First-principles data

Crystal  Space group  Case  Theory  Remark  Isotropic ⁶⁹Ga hyperfine coupling a [MHz]  Axial ⁶⁹Ga hyperfine coupling b (A∥ = a + 2b) [MHz]
zincblende GaP  F-43m, cubic  complex of a P vacancy and a substitutional Zn impurity at the Ga site, charge +1, spin 1/2, about C3v symmetry, nucleus: Ga with 4 P at 2.36 to 2.39 Å, 3.68 Å from the atom with the most spin, mean of 6 alike  HSE06  this charge is never the stable one; the isotropic part lacks core polarization  31.2  1.74